Computed values

crystal & space group & case & theory & computed band gap E$_{g}$ [eV] \\
\hline
AlBN2 & P-6m2 & at 4 GPa & GW (G₀W₀@LDA) & 3.42 \\
TaMoTe$_{4}$ & - & 2D sheet, biaxially strained in plane by +3% & r2SCAN+rVV10 & 0.00 \\